First-principles data

CeCuAl [P-62m] was studied in rMS-RPBEl (remark: doubtful), where its formation energy from the elements equals -0.32 eV/atom.

a (010)-oriented YNiZn3 surface [P21/m] (4.0 Å thick) was studied in DFT (PBEsol), where its E_surf equals 1.32 J m-2.

Within DFT (r2SCAN), Br substituting for Te in La2AsTe [R3m] (1 in 13) is found to have a lattice parameter a of 4.371 Å, a lattice constant c of 23.30 Å, a ⟨d_NN⟩ (dopant site, 6-fold coordination) of 3.376 Å and a lattice volume change on a per-atom basis of -0.326 %.

Within hybrid DFT (HSE06), CsRb2Au3SbAs [Cm] (remark: doubtful: it includes the strain energy of another functional's geometry) is found to have an enthalpy of mixing ΔH_mix from the R-3m end members CsRb2Au3Sb2 and CsRb2Au3As2 of 0.666 meV/atom.